Q: What does harmonic transition-state theory on rev-vdW-DF2 give for the surface reaction cyclo[CH2CH2CHCHCH2CHCHCH](ads) → cyclo[CH2CHCHCHCH2CHCHCH](ads) + H(ads) on PtSi(011) (Si termination, b < a < c setting) (remark: this method missed its lab check on barriers)?
A: The log10 of the backward rate constant in s⁻¹ (300 °C, per site at unit coverages) is 3.2.

Q: What does rev-vdW-DF2//r²SCAN+rVV10 give for the reaction Hf* + F* + Hacnac(g) → Hf(acnac)* + HF(g) (acnac = 4-iminopent-2-en-2-olate) at a top Hf atom (originally bonded to already come out onto the surface, 6.3 Å from its site, and has 6 F) on F-covered monoclinic HfO2(-111), 18.3 F atoms/nm² (on a reconstructed surface, cell area 1.31 nm²) (remark: not checked against measurements; the surface has many rebuilt forms, and lower ones may exist; the surface is metastable, as it has a lower form)?
A: The reaction energy of the ligand's uptake is -0.50 eV.

Q: What does HSE06 give for selenium incorporated on the oxygen sublattice in InGaZnO4 (IGZO) (P2/m, no. 10) (no cation disorder, lowest-energy defect geometry at each charge) (remark: its two charges lie on unlike sites or axes; not checked against measurements)?
A: The transition level above valence band (+2/0) is 1.21 eV, the pressure coefficient of the transition level's height above the valence band (+2/0) is -17 meV/GPa and the pressure coefficient of the transition level's depth below the conduction band (+2/0) is 40 meV/GPa.

Q: What does PBEsol ΔSCF on HSE06 geometries give for an O atom (bonded to 1 Al at 1.76 Å, 1 Ga at 1.99 Å and 1 In at 2.26 Å; 2.7 Å from the defect's centre; 0.6 Å into the amorphous In3GaZn2O8 from the interface) at an O vacancy (charge 0; 2.8 Å into the amorphous In3GaZn2O8 from the interface) in a stack of all-amorphous Al2O3-on-In3GaZn2O8 stack (remark: atoms' shifts narrowly missed their lab check; one small model of the interface; includes a wider rearrangement of the stack)?
A: The final-state (screening) part of the O 1s shift (relative to the same atom without the defect) is -0.26 eV.

Q: What does DD-PBE0 on HSE06 geometries give for the zinc-arsenic pair (Zn_Si–As_Si) in diamond cubic silicon (charge +1, spin 1, about C3v symmetry, nucleus: As with 3 Si at 2.39 Å and 1 Zn at 2.44 Å, part of the defect, 2.44 Å from the atom with the most spin) (remark: the ground state is unsure; probably depends on the cell's size; rough, as it's sensitive to the k-mesh; the isotropic part lacks core polarization)?
A: The isotropic ⁷⁵As hyperfine coupling a is -15.2 MHz and the axial ⁷⁵As hyperfine coupling b (A∥ = a + 2b) is -1.56 MHz.

Task: estimate the r²SCAN-D4//ωB97X-D3(BJ) result for the gas-phase dissociative ionization e⁻ + tBuCHO → (CH3)3CCO⁺ + H + 2 e⁻ (parent molecule: 2,2-dimethylpropanal).
Answer: thermochemical threshold energy at 0 K 10.13 eV

Q: What does harmonic transition-state theory on optB88-vdW//rev-vdW-DF2 give for the elementary step *AlH(N(CH3)2) → *AlH + *N(CH3)2 on the Al termination of RuAl(100) (remark: the same calculation in rev-vdW-DF2 missed its lab check on barriers)?
A: The log10 of the forward rate constant in s⁻¹ (200 °C) is 3.5, the log10 of the forward rate constant in s⁻¹ (300 °C) is 5.4, the log10 of the forward rate constant in s⁻¹ (400 °C) is 6.7 and the log10 of the backward rate constant in s⁻¹ (300 °C, per site at unit coverages) is 10.6.

Q: What does r2SCAN give for polar orthorhombic (Pca21) HfO2 with Ni on 3.12% of the cation sites and compensating vacancies on 1.56% of the O sites (relaxed lattice parameters and positions (zero stress), one Hf31NiO63 SQS, no configurational averaging)?
A: The mean static permittivity (at fixed strain) is 21.2, the static permittivity along the long axis a (at fixed strain) is 18.9, the static permittivity along b (at fixed strain) is 22.8 and the static permittivity along the polar axis c (at fixed strain) is 21.9.

Q: What does PBEsol ΔSCF on r²SCAN+rVV10 geometries give for a Si atom (in a molecule with no bond to the surface; bonded to H and 3 N) of intact adsorbed SiH(NMe2)3 on amorphous SiO2 with a surface OH density of 4.1 nm⁻² (θ = 0.69 nm⁻²) (remark: not checked against measurements; one small patch, and a learned potential made the glass; the surface is metastable, as it has a lower form)?
A: The core-level Si 2p3/2 binding-energy shift (relative to Si bonded to H and 3 N in gaseous SiH(NMe2)3) is 0.54 eV.

Task: estimate the PBEsol on r²SCAN geometries result for dissolved Ru in ZrB2 (zirconium diboride) (P6/mmm, no. 191) (element-rich limits at μi = μi(pure element) or where a vacancy formation energy reaches zero, other compounds neglected) (remark: not checked against measurements; may not be converged with the cell's size; this route is in doubt).
Answer: equilibrium activation energy of diffusion as an interstitial, from its most stable site (Zr-rich) 6.93 eV and equilibrium activation energy of diffusion as an interstitial, from its most stable site (B-rich) 9.94 eV

Task: estimate the RPBE//rev-vdW-DF2 result for Mo(OH)(ads) → MoO(ads) + H(ads) on Si-terminated Mo3Si(110) (remark: this method puts whole depositions too far uphill).
Answer: reaction energy (each species adsorbed separately) 0.21 eV

Q: What does CCSD(T)//PBE0-D3(BJ) give for the gas-phase reaction Al(CH3CH(CH2)CH3)2(dmap) → Al(CH3CH(CH2)CH3)2 + dmap (dmap: 1-dimethylamino-2-propoxide) (remark: not checked against measurements)?
A: The reaction enthalpy at 298 K is 593.3 kJ/mol.

Q: What does HSE06 + Boltzmann transport with a constant mean free path give for In4NiCa (Cmcm, no. 63) (relaxed using the r2SCAN functional, a the shortest axis and b the longest) (remark: the same calculation in r2SCAN missed its lab check)?
A: The apparent carrier density from the size of the mean Hall coefficient at 295 K is 2.96 ×10²² cm⁻³ and the Hall mobility at 295 K per nm of mean free path is 1.32 cm²/(V s).

Task: estimate the r2SCAN result for polar orthorhombic (Pca21) HfO2 with Gd on 6.25% of the cation sites, Ce on 3.12% of the cation sites and compensating vacancies on 1.56% of the O sites (stress-free, one quasi-random Hf29Gd2CeO63 cell, single domain, axis 1 the long one and 3 along the polarization as counted from fluorite) (remark: not checked against measurements).
Answer: elastic constant C11 355 GPa, elastic constant C22 388 GPa, elastic constant C33 387 GPa, elastic constant C23 128 GPa, elastic constant C13 112 GPa and elastic constant C12 139 GPa

Q: What does LAK on r²SCAN geometries give for SnO2 (P42/mnm) doped on the O site at an atomic ratio Cl/(Cl + O) = 1.04% (5.7×10²⁰ cm⁻³) (ordered neutral dopants, lattice constants fixed at pristine r2SCAN values, dopant site symmetry mm2, SOC neglected) (remark: the same calculation in HSE06 missed its lab check; another form is close in energy, and other methods may prefer it)?
A: The rise of the absorption edge (undoped host with as many electrons in rigid bands) is 0.990 eV, the optical effective mass (undoped host with as many electrons in rigid bands) is 0.350 m_e and the unscreened plasma energy (undoped host with as many electrons in rigid bands) is 1.50 eV.

Q: What does RPBE//rev-vdW-DF2 give for the reaction Ir(MeCp)(chd)* → Ir(cyclo[CH2CHCHCHCHCH])(MeCp)* + H* on Ir(111) precovered with 5.0 O per nm² (1.61 nm² cell, chd: 1,3-cyclohexadiene)?
A: The energy of the transition state less that on the clean surface, both relative to the gas is -0.20 eV.

Task: estimate the HSE06 on r²SCAN+rVV10 geometries result for a freestanding (011)-oriented ZrO2 thin film 8 cation layers thick, cut from the ferroelectric orthorhombic Pca2_1 phase (polar direction c, 38 Å² surface cell with 1 F⁻ attached to the positive face and 1 O exchanged for F on the negative face) (remark: not checked against measurements).
Answer: surface energy (mean of both faces, relative to the crystal and free HF and H2O at 0 K) 0.81 J/m2, energy relative to the bulk monoclinic (P21/c) phase and free HF and H2O at 0 K 303.4 meV per cation, energy of the crystal that it was cut from relative to the bulk monoclinic (P21/c) phase 62.7 meV per cation and vacuum level at the polarization's positive face minus that at its negative face 2.13 eV

Task: estimate the r²SCAN + T-matrix and Boltzmann transport result for a boron interstitial in 4H-silicon carbide (polytype 4H, defect charge +1, defect conc. 1E20/cm3, excl. free-carrier scattering) (remark: this method missed its lab check on dopants that give free carriers; the defect's scattering is probably a little low).
Answer: lattice thermal conductivity at 300 K (perpendicular to c) 281 W/(m K) and lattice thermal conductivity at 300 K (along c) 247 W/(m K)

Task: estimate the B3LYP-D4/C-PCM result for the fourth transition state in the aqueous cleavage of the Zr-O bond of ZrF3-OZr(OH)3 (a cluster model of ZrO2) by H3PO4 (3 further explicit waters, etchant at 1 mol/L, a path on which the metal first binds the new group; at this point: Zr-O breaks).
Answer: Zr-O distance (bond to the leaving group) 3.353 Å and magnitude of the imaginary frequency 70 cm-1

Q: What does r2SCAN give for an O atom (bonded to 4 Ga; 3.46 Å from the defect) at interstitial H (charge -1; as H on metal; nearest metals Ga at 1.6 Å, Ga at 2.5 Å, Ga at 2.6 Å, Ga at 2.8 Å and Ga at 3.7 Å) in amorphous-phase Ga2O3 (remark: such values missed their lab check; a learned potential made the glass; usually not the lowest form at this charge; includes a lasting rearrangement of the glass)?
A: The quadrupole coupling C_Q of ¹⁷O is 2.77 MHz and the field-gradient asymmetry η is 0.68.

Q: What does r2SCAN give for polar orthorhombic (Pca21) ZrO2 with Gd on 6.25% of the cation sites and compensating vacancies on 1.56% of the O sites ((111) thin film under +1% biaxial strain, one quasirandom Zr30Gd2O63 supercell) (remark: not checked against measurements)?
A: The mean static permittivity (at fixed strain) is 28.9, the static permittivity normal to the film (at fixed strain) is 27.8, the mean optical permittivity is 4.95, the static permittivity along the long axis a (at fixed strain) is 22.4, the static permittivity along b (at fixed strain) is 29.7 and the static permittivity along the polar axis c (at fixed strain) is 34.7.

Task: estimate the r²SCAN+rVV10//rev-vdW-DF2 result for atomic H adsorbed on Ru(0001) precovered with 1.3 cymene per nm² (1.59 nm² cell, cymene: p-cymene) (remark: the same calculation in rev-vdW-DF2 missed its lab check on clean surfaces).
Answer: formation energy (against H2(g)) -0.73 eV

Q: What does r²SCAN-D4//PBE0-D3(BJ) give for the gas-phase reaction Nb(CH3O)5 → NbO(CH3O)4 + CH3 (remark: not checked against measurements)?
A: The reaction enthalpy at 298 K is 324.0 kJ/mol.

Task: estimate the r2SCAN result for an O atom (bonded to 2 Hf at 2.09 to 2.21 Å and 2 W at 2.17 to 2.23 Å; 1.8 Å into the monoclinic HfO2(010) from the electrode's outer plane) in a stack of monoclinic HfO2(010) between W(110) electrodes with 5.6 more O per nm² (remark: one small model of the interface).
Answer: Bader charge of O (ground state) -1.32 e and gain of electrons on the atom with a core hole (in the bands within about 1 eV of the Fermi level) -0.02